Within ωB97X-D3(BJ), the reactant complex of the gas-phase ligand exchange Ir(Me-amd)(CO)2 + Al(CH3)3 → Ir(CH3)(CO)2 + Al(Me-amd)(CH3)2 (singlet; Me-amd: N,N'-dimethylacetamidinate) is found to have a Al-N distance (bond that the reaction forms) of 2.08 Å and a Al-N Mayer bond order (bond that the reaction forms) of 0.40.
the second activated complex formed as HBr splits the aluminum–nitrogen bond of Al(OH)₂(H₂O)-NH₂ (a cluster mimicking AlN) in aqueous solution (3 further explicit waters, etchant at 1 mol/L, its parts already together, a path on which the metal first binds the new group; at this point: Al-N breaks) was studied in B3LYP-D4/C-PCM, where its Al-N distance (bond to the leaving group) equals 2.961 Å and its magnitude of the imaginary frequency equals 144 cm-1.